| Formula | Symmetry | Method | Result |
|---|---|---|---|
| monoclinic C₅H₉NOS | P2₁/c | r2SCAN+rVV10 | mean Bader charge on carbon atoms 0.32 e; mean Bader charge on hydrogen atoms 0.09 e; mean Bader charge on oxygen atoms -1.11 e; mean Bader charge on nitrogen atoms -1.29 e; mean Bader charge on sulfur atoms -0.01 e |
| Sc3ZnGa3Ge2 | P-62m | r²SCAN | mean Bader charge on scandium atoms 1.48 e; mean Bader charge on zinc atoms -0.49 e; mean Bader charge on gallium atoms -0.34 e; mean Bader charge on germanium atoms -1.46 e |
| tetragonal La₂Sb | I4/mmm | r2SCAN+rVV10 | mean Bader charge on lanthanum atoms 0.92 e; mean Bader charge on antimony atoms -1.84 e |
| monoclinic MnZr₂ | C2/m | r²SCAN | mean Bader charge on zirconium atoms 0.59 e; mean Bader charge on manganese atoms -1.17 e |
| orthorhombic SrTe₃ | Pnma | r2SCAN+rVV10 | mean Bader charge on strontium atoms 1.47 e; mean Bader charge on tellurium atoms -0.49 e |
| orthorhombic ZnRbSbTe₃ | Cmcm | r2SCAN+rVV10 | mean Bader charge on rubidium atoms 0.79 e; mean Bader charge on zinc atoms 0.54 e; mean Bader charge on antimony atoms 0.71 e; mean Bader charge on tellurium atoms -0.68 e |
| hexagonal AgCe₃GeS₇ | P6₃ | r²SCAN | mean Bader charge on silver atoms 0.25 e; mean Bader charge on cerium atoms 1.92 e; mean Bader charge on germanium atoms 1.43 e; mean Bader charge on sulfur atoms -1.06 e |
| tetragonal Zn₂Rh₃ | P4/mmm | r²SCAN | mean Bader charge on rhodium atoms -0.31 e; mean Bader charge on zinc atoms 0.46 e |
| monoclinic Ga₃V₄Nb₂N₃ | C2/c | r²SCAN | mean Bader charge on niobium atoms 1.27 e; mean Bader charge on vanadium atoms 1.17 e; mean Bader charge on gallium atoms -0.68 e; mean Bader charge on nitrogen atoms -1.72 e |
| orthorhombic PtRuHf₂ | Cmcm | r²SCAN | mean Bader charge on hafnium atoms 1.73 e; mean Bader charge on ruthenium atoms -1.40 e; mean Bader charge on platinum atoms -2.07 e |
| monoclinic Ca₃SbP | P2₁/c | r2SCAN+rVV10 | mean Bader charge on calcium atoms 1.39 e; mean Bader charge on antimony atoms -2.10 e; mean Bader charge on phosphorus atoms -2.06 e |
| monoclinic Na₃K₂CsBr₆ | C2/m | r2SCAN+rVV10 | mean Bader charge on cesium atoms 0.80 e; mean Bader charge on potassium atoms 0.84 e; mean Bader charge on sodium atoms 0.88 e; mean Bader charge on bromine atoms -0.85 e |
| tetragonal IrNiSrB₂ | I4̄m2 | r²SCAN | mean Bader charge on strontium atoms 1.40 e; mean Bader charge on nickel atoms 0.03 e; mean Bader charge on iridium atoms -0.88 e; mean Bader charge on boron atoms -0.28 e |
| Chevrel phase Mo₆InSe₈ | - | r²SCAN | mean Bader charge on indium atoms 0.80 e; mean Bader charge on molybdenum atoms 0.86 e; mean Bader charge on selenium atoms -0.74 e |
| tetragonal AlMn₂Hf₂ | P4/mbm | r²SCAN | mean Bader charge on hafnium atoms 1.15 e; mean Bader charge on manganese atoms -1.15 e; mean Bader charge on aluminum atoms -0.02 e |
| monoclinic C₁₃H₁₅BrO₃ | P2₁ | r2SCAN+rVV10 | mean Bader charge on carbon atoms 0.18 e; mean Bader charge on hydrogen atoms 0.08 e; mean Bader charge on oxygen atoms -1.15 e; mean Bader charge on bromine atoms -0.08 e |
| Sr4Ca3Rh2 | C2/m | r²SCAN | mean Bader charge on strontium atoms 0.83 e; mean Bader charge on calcium atoms 0.73 e; mean Bader charge on rhodium atoms -2.77 e |
| tetragonal Ga₂CuIr₂NiTi₂ | P4̄m2 | r²SCAN | mean Bader charge on titanium atoms 1.49 e; mean Bader charge on nickel atoms -0.24 e; mean Bader charge on iridium atoms -1.68 e; mean Bader charge on copper atoms -0.17 e; mean Bader charge on gallium atoms 0.39 e |
| orthorhombic Ru₆Mn₅Si | Immm | r²SCAN | mean Bader charge on manganese atoms 0.70 e; mean Bader charge on ruthenium atoms -0.67 e; mean Bader charge on silicon atoms 0.53 e |
| cubic GaInV₆ | Pm3̄ | r²SCAN | mean Bader charge on vanadium atoms 0.39 e; mean Bader charge on indium atoms -1.17 e; mean Bader charge on gallium atoms -1.15 e |
| monoclinic Fr₃BAsP | Cc | r2SCAN+rVV10 | mean Bader charge on francium atoms 0.74 e; mean Bader charge on boron atoms -0.71 e; mean Bader charge on arsenic atoms -1.00 e; mean Bader charge on phosphorus atoms -0.51 e |
| triclinic C₂₄H₁₈CuN₂O₈ | P1̄ | r2SCAN+rVV10 | mean Bader charge on nitrogen atoms -1.32 e; mean Bader charge on hydrogen atoms 0.21 e; mean Bader charge on copper atoms 1.20 e; mean Bader charge on carbon atoms 0.31 e; mean Bader charge on oxygen atoms -1.23 e |
| triclinic C₁₃H₁₃AgN₄O₃S | P1̄ | r2SCAN+rVV10 | mean Bader charge on silver atoms 0.63 e; mean Bader charge on carbon atoms 0.25 e; mean Bader charge on oxygen atoms -1.42 e; mean Bader charge on nitrogen atoms -1.07 e; mean Bader charge on hydrogen atoms 0.10 e; mean Bader charge on sulfur atoms 3.38 e |
| orthorhombic Ga₂Rh₂La₃ | Pbcm | r²SCAN | mean Bader charge on lanthanum atoms 1.27 e; mean Bader charge on rhodium atoms -1.25 e; mean Bader charge on gallium atoms -0.65 e |
| NiPtSe4 | P2/m | r2SCAN+rVV10 | mean Bader charge on nickel atoms 0.50 e; mean Bader charge on platinum atoms 0.15 e; mean Bader charge on selenium atoms -0.16 e |
| monoclinic Cu₂Pt₈Mn | C2/m | r²SCAN | mean Bader charge on manganese atoms 1.12 e; mean Bader charge on platinum atoms -0.25 e; mean Bader charge on copper atoms 0.43 e |
| monoclinic SnAg₂KF₈ | P2/m | r²SCAN | mean Bader charge on potassium atoms 0.90 e; mean Bader charge on silver atoms 1.05 e; mean Bader charge on tin atoms 2.83 e; mean Bader charge on fluorine atoms -0.73 e |
| monoclinic RhY₄Se₂S | P2/m | r²SCAN | mean Bader charge on yttrium atoms 1.74 e; mean Bader charge on rhodium atoms -2.30 e; mean Bader charge on selenium atoms -1.51 e; mean Bader charge on sulfur atoms -1.64 e |
| triclinic C₁₄H₁₆N₆NiO₄S₂ | P1̄ | r2SCAN+rVV10 | mean Bader charge on nickel atoms 1.34 e; mean Bader charge on carbon atoms 0.45 e; mean Bader charge on oxygen atoms -1.24 e; mean Bader charge on nitrogen atoms -1.34 e; mean Bader charge on hydrogen atoms 0.32 e; mean Bader charge on sulfur atoms 0.12 e |
| orthorhombic CuPd₆Ti₂ | Fmmm | r²SCAN | mean Bader charge on titanium atoms 1.56 e; mean Bader charge on palladium atoms -0.52 e; mean Bader charge on copper atoms -0.03 e |
| tetragonal AlYLa₁₄ | P4/mmm | r²SCAN | mean Bader charge on lanthanum atoms 0.08 e; mean Bader charge on yttrium atoms 0.32 e; mean Bader charge on aluminum atoms -1.48 e |
| hexagonal Sn₃Sc₅S | P6₃/mcm | r²SCAN | mean Bader charge on scandium atoms 1.48 e; mean Bader charge on tin atoms -1.96 e; mean Bader charge on sulfur atoms -1.53 e |